Computed values

cubic perovskite MnTlCl3 (Pm-3m, #221); HSE06+BSE; ground-state direct-exciton binding energy: 0.720 eV; energy of the first bright exciton: 4.305 eV; refractive index at λ = 589 nm from the Bethe–Salpeter equation: 2.017; vs expt.: refractive index 1.9459 (G0, cubic perovskite, at 577 nm, 337 K)